Computed values

Calculations on AuPt<sub>3</sub>La (space group Imm2) with DFT-r2SCAN (remark: doubtful: the cell and its end members may not have kept one structure) yield an energy of mixing from LaAu4 and LaPt4 in the I4/mmm structure of 3.384 meV/atom.